1. amorphous InGaZnO$_4$ quenched at 270 K/ps, In atom (with a share of the trapped electrons; neighbours O at 2.08, 2.13, 2.21 and 2.30 Å; nearest metal Zn at 2.96 Å; 1.92 Å from the defect) at an O vacancy (charge 0; the missing O was bonded to 2 In and 2 Zn; nearest metals Zn at 1.7 Å, In at 1.9 Å, In at 2.1 Å, Zn at 2.6 Å and Zn at 3.2 Å): HSE06 ΔSCF on r2SCAN geometries (remark: not checked against measurements; a learned potential made the glass) core-electron binding energy shift ΔCEBE of In 3d from the In mean in the defect-free film -0.27 eV